DFT results

crystal & space group & case & theory & remark & substitutional energy [eV] \\
\hline
NbTe4 & C2/c & Bi substituting for Nb, 1 in 6 & mBEEF & doubtful: it includes the strain energy of another functional's geometry & 2.54 \\
CdGePAs & Cc & Si-on-P substitution, substituted fraction x = 1/8 & LDA & doubtful: it includes the strain energy of another functional's geometry & 1.29 \\
Ag$_2$CdGeS$_4$ & Pmn2$_1$ & Br-on-S substitution (site 2 of 3), substituted fraction x = 1/16 & r2SCAN & - & 0.82 \\
NiAl (nickel monoaluminide) & I4$_1$/amd & Zn-on-Al substitution, substituted fraction x = 1/18 & HSE06 & - & 0.85 \\
orthorhombic palladium monosilicide & - & Ga-on-Pd substitution, substituted fraction x = 1/16 & PBEsol & - & 2.49 \\
GdBiO$_4$ & C2/c & Sb-on-Bi substitution, substituted fraction x = 1/4 & PBEsol & - & -1.95 \\
PdFeCl$_4$ & I-4 & Al-on-Fe substitution, substituted fraction x = 1/4 & LDA & doubtful: it includes the strain energy of another functional's geometry & -2.41 \\
ScIn2AlN4 & Amm2 & Mg substituting for Sc, 1 in 4 & PBEsol & - & 3.54 \\
H$_3$GaNF$_3$ & C2 & Al-on-Ga substitution, substituted fraction x = 1/6 & HSE06 & doubtful: the cell isn't fully relaxed & -3.37 \\
WMo$_2$Se$_2$Te$_4$ & P-6m2 & Sb-on-W substitution, substituted fraction x = 1/4 & rVV10 & - & 2.59 \\
YScAl$_4$ & F-43m & Mg-on-Sc substitution, substituted fraction x = 1/8 & r2SCAN+SOC & - & 1.52 \\
chromium gallium carbide MAX phase & - & Ta-on-Ga substitution, substituted fraction x = 1/8 & PBEsol & - & 0.46 \\
Zr$_3$MoRu$_2$Si$_3$ & Cm & Ta-on-Zr substitution (site 1 of 2), substituted fraction x = 1/9 & PET-MAD-S 1.6 (machine-learned potential) & - & 0.78 \\
Ca$_5$Ir$_3$O$_{12}$ & P-62m & H-on-O substitution (5-fold site), substituted fraction x = 1/24 & BEEF-vdW & doubtful: it includes the strain energy of another functional's geometry & 2.40 \\
ZrZnInAl & Pmmm & Au substituting for Zn, 1 in 8 & r2SCAN & - & -0.48 \\
ordered In$_{0.5}$Ga$_{0.5}$S & I4/mcm & Hg-on-Ga substitution, substituted fraction x = 1/8 & AM05 & doubtful: it includes the strain energy of another functional's geometry & 1.39 \\